Simulation summary

Task: estimate the r2SCAN+rVV10 result for FrCeTe2 in No. 166.
Answer: dNN(Ce–Te) 3.22 angstrom and dNN(Fr–Te) 3.88 angstrom

Q: What does DFT (r2SCAN) give for BaLaReN4 in No. 11?
A: The dNN(Re–N) is 1.79 angstrom, the dNN(La–N) is 2.48 angstrom and the dNN(Ba–N) is 2.82 angstrom.